| Formula | Symmetry | Case | Method | Remark | O K-edge XANES first-peak cross section (BSE) [Mb] |
|---|---|---|---|---|---|
| ScAlO$_3$ perovskite | - | - | the Bethe-Salpeter equation for an X-ray absorption spectrum (on r2SCAN's bands) | at one of O's 2 sites | 1.66 |
| tetragonal BaWO$_4$ | - | - | the Bethe-Salpeter equation for an X-ray absorption spectrum (on r2SCAN's bands) | - | 2.77 |
| La$_2$MgNiO$_6$ | C2/m | - | the Bethe-Salpeter equation for an X-ray absorption spectrum (on r2SCAN's bands) | at one of O's 2 sites | 1.72 |
| Ba$_3$Ge$_2$B$_6$O$_{16}$ | P$\bar{1}$ | - | the Bethe-Salpeter equation for an X-ray absorption spectrum (on r2SCAN's bands) | - | 1.59 |
| h-YInO$_3$ | - | - | the Bethe-Salpeter equation for an X-ray absorption spectrum (on r2SCAN's bands) | at one of O's 4 sites | 0.68 |
| NaSr$_3$SbO$_6$ | R$\bar{3}$c | - | the Bethe-Salpeter equation for an X-ray absorption spectrum (on r2SCAN's bands) | - | 1.34 |
| Ra$_2$CuO$_2$Cl | R$\bar{3}$m | - | the Bethe-Salpeter equation for an X-ray absorption spectrum (on r2SCAN's bands) | - | 2.04 |
| Ba$_5$OS$_4$ | R$\bar{3}$m | - | the Bethe-Salpeter equation for an X-ray absorption spectrum (on r2SCAN's bands) | - | 1.72 |
| TaON | C2/m | - | the Bethe-Salpeter equation for an X-ray absorption spectrum (on r2SCAN's bands) | at one of O's 2 sites | 2.81 |
| hexagonal BiPO$_4$ | P3$_1$21 | - | the Bethe-Salpeter equation for an X-ray absorption spectrum (on r2SCAN's bands) | at one of O's 2 sites | 1.36 |
| SrBi$_2$O$_6$ | P$\bar{3}$1m | - | the Bethe-Salpeter equation for an X-ray absorption spectrum (on r2SCAN's bands) | - | 2.51 |
| PrCdPO | R-3m | - | the Bethe-Salpeter equation for an X-ray absorption spectrum (on r2SCAN's bands) | - | 1.80 |
| In2Si2O7 | C2/m | - | the Bethe-Salpeter equation for an X-ray absorption spectrum (on r2SCAN's bands) | at one of O's 3 sites | 1.30 |
| InTa$_3$O$_9$ | P2$_1$/m | - | the Bethe-Salpeter equation for an X-ray absorption spectrum (on r2SCAN's bands) | at one of O's 6 sites | 1.98 |
| Bi$_3$W$_2$SbO$_{12}$ | P1 | - | the Bethe-Salpeter equation for an X-ray absorption spectrum (on r2SCAN's bands) | at one of O's 12 sites | 2.16 |
| Ho$_4$Zr$_3$O$_{12}$ | P$\bar{1}$ | element: O, site: O2 | the Bethe-Salpeter equation for an X-ray absorption spectrum (on r2SCAN's bands) | at one of O's 6 sites | 1.96 |
| monoclinic MgWO$_4$ | - | - | the Bethe-Salpeter equation for an X-ray absorption spectrum (on r2SCAN's bands) | at one of O's 2 sites | 3.14 |
| Y$_4$Zr$_3$O$_{12}$ | P$\bar{1}$ | - | the Bethe-Salpeter equation for an X-ray absorption spectrum (on r2SCAN's bands) | at one of O's 6 sites | 2.05 |
| YBi2O4Br | P4/mmm | - | the Bethe-Salpeter equation for an X-ray absorption spectrum (on r2SCAN's bands) | - | 2.12 |
| Sr2LuBiO6 | P21/c | - | the Bethe-Salpeter equation for an X-ray absorption spectrum (on r2SCAN's bands) | at one of O's 3 sites | 1.52 |
| Ag2Mo2O7 | P-1 | - | the Bethe-Salpeter equation for an X-ray absorption spectrum (on r2SCAN's bands) | at one of O's 7 sites | 2.02 |
| KAuO2 | Pmmm | - | the Bethe-Salpeter equation for an X-ray absorption spectrum (on r2SCAN's bands) | - | 3.32 |
| Zn$_2$BeO$_3$ | Imm2 | - | the Bethe-Salpeter equation for an X-ray absorption spectrum (on r2SCAN's bands) | at one of O's 2 sites | 1.71 |
| AcTaO$_4$ | Cmc2$_1$ | - | the Bethe-Salpeter equation for an X-ray absorption spectrum (on r2SCAN's bands) | at one of O's 4 sites | 2.24 |